DFT results

Q: What does r²SCAN give for a Zn atom (neighbours O at 1.85, 1.88 and 1.89 Å; nearest metal Zn at 2.73 Å; 2.55 Å from the defect) at an O vacancy with two H 3.0 Å away (charge +1; as H2; the missing O was bonded to 1 Ga and 2 Zn; the metals nearest to the vacant site are Ga at 1.8 Å, Zn at 2.6 Å, Zn at 2.8 Å, In at 3.1 Å and Ga at 3.7 Å) in amorphous InGaZnO4 of low density (4.75 g/cm³) (remark: not checked against measurements; a learned potential made the glass; the structure isn't a minimum in HSE06; the isotropic part lacks core polarization; this form is never the stable one in HSE06)?
A: The isotropic ⁶⁷Zn hyperfine coupling constant is -2.3 MHz, the ⁶⁷Zn HFC tensor principal value of least magnitude is 0.4 MHz, the zinc-67 principal hyperfine parameter A of intermediate magnitude is -2.5 MHz and the zinc-67 principal hyperfine parameter A of largest magnitude is -4.6 MHz.

Q: What does HSE06 on r2SCAN geometries give for a Zn atom (neighbours O at 1.97, 1.97, 2.10 and 2.10 Å; nearest metal Ga at 2.84 Å; 3.76 Å from the defect) at an O vacancy holding one H (charge 0; as H on metal; the missing O was bonded to 2 Ga and 1 Zn; nearest metals Zn at 1.7 Å, Ga at 1.8 Å, Ga at 2.2 Å, Zn at 3.8 Å and Zn at 3.8 Å) in amorphous Ga-Zn oxide (Ga:Zn = 2:1) (remark: not checked against measurements; a learned potential made the glass; the structure isn't a minimum in HSE06; it may ionize in a larger cell; the isotropic part lacks core polarization; this form is never the stable one in HSE06)?
A: The isotropic ⁶⁷Zn hyperfine coupling constant is 28.8 MHz, the ⁶⁷Zn HFC tensor principal value of least magnitude is 27.5 MHz, the zinc-67 principal hyperfine parameter A of intermediate magnitude is 28.1 MHz and the zinc-67 principal hyperfine parameter A of largest magnitude is 30.9 MHz.